DFT results

AlN(10-10) surface with every top-layer Al capped by one OH and every top-layer N capped by one H, reaction O-H* + Ti(NMe2)4 → O-Ti(NMe2)3* + HNMe2 (first ligand exchange), 0.93 nm² cell by r2SCAN+rVV10 (remark: other bonds change too) → Ti–O distance for the bond formed in the reaction, in the product 1.80 Å
α-cristobalite SiO2(101) with a single-silanol density of 4.9 nm⁻², reaction Zn-O-H* + Ti(OMe)4 → Zn-O-Ti(OMe)3* + MeOH (next cycle's ligand exchange; following O-H* + ZnMe2 → O-ZnMe* + CH4 and then O-ZnMe* + H2O → O-Zn(OH)* + CH4; the grafted Zn is bonded to one O and one OH of the surface), 1.63 nm² cell by r2SCAN+rVV10 → final length of the Ti-O bond formed in the reaction 1.74 Å